{"compound": "orthorhombic CaZrO3(010)/cubic BaTe(100) stack", "method": "r²SCAN+rVV10 with HSE06 band edges", "valence band offset of CaZrO3 with respect to BaTe [eV]": -2.28, "conduction band offset of CaZrO3 with respect to BaTe [eV]": 1.31}
{"compound": "Pnma NaMgF3(010) on I-42m Cu2WS4(001)", "method": "r²SCAN+rVV10 with HSE06 band edges", "valence band offset of NaMgF3 with respect to Cu2WS4 [eV]": -2.81, "conduction band offset of NaMgF3 with respect to Cu2WS4 [eV]": 4.49}